PBEsol predicts that Mg3Te2Se (Immm) has a hole mass (harmonic mean over directions) of 0.482 m_e, a shear modulus (Hill average) of 35.66 GPa, a Young's modulus (Hill average) of 87.73 GPa, a Poisson's ratio (Hill average) of 0.230 and a longitudinal speed of sound in a polycrystal of 4.645 km/s. PBEsol predicts that Al$_6$PAs$_5$ (C222) has a bulk modulus of 75 GPa. rSCAN gives Pt$_2$SSe$_3$ (Cm) (at 2 GPa) a density of states within about 0.2 eV of the Fermi level of 0.164 states/eV per atom. r²SCAN+D3(BJ) gives ScSbSe$_3$ (P2$_1$/m) (uniaxial [100] strain of -2%) an energy relative to the unstrained cell of 2.442 meV/atom and a uniaxial stress, positive in tension of -1.496 GPa. LDA predicts that Mo$_4$B$_2$SnGe (P$\bar{6}$m2) has a formation energy of -0.2 eV per atom. GW (G0W0@r²SCAN) predicts that Al$_4$NP$_2$As (Cm) has a computed band gap of 1.3 eV. HSE06 predicts that Ag2Li2SrP2 (R-3m) (on the lattice of Na2Li2SrP2) has a computed smallest direct gap of 0.650 eV. HSE06 gives Hf$_2$GaN (R3m) (at 5 GPa) a computed band gap of 0.0 eV. PBEsol gives CsScGeBr6 (P312) (remark: doubtful) a hole mass (harmonic mean over directions) of 5.819 m_e. PBEsol predicts that Ga6As5Sb (Pmm2) has a formation energy of -0.3 eV per atom. PET-OMat-S (machine-learned potential) predicts that Ga$_3$AlSbAs$_3$ (Pm) has a volume of 25 Å³ per atom. AM05 predicts that Na$_2$SbO$_3$F (I4mm) has a computed band gap of 1.4 eV.